* (111)-oriented CsCl-type TaRu surface, outermost layer Ru, subsurface Ta: r²SCAN electron work function 4.56 eV